First-principles data

crystal & system & functional & remark & mean harmonic wavenumber weighted by IR intensity [cm-1] & Morse-estimated fundamental ν_01 [cm-1] & harmonic frequency of the deuterated isotopologue (D replacing H) [cm-1] \\
\hline
unpassivated Si(100) reconstructed into asymmetric dimers with p(2×2) periodicity & band of the C-H stretch of CH2 bonded to C and N (mixed with the symmetric C-H stretch of CH3 bonded to N; the lower in wavenumber of 2 such; 2 modes per cell) at the reacting site after the step Hf(NEtMe)4 → Hf(NEtMe)3* + NEtMe*, 1.2 nm² surface cell & r2SCAN+rVV10 & the product may have lower forms & 2911 & 2776 & 2124 \\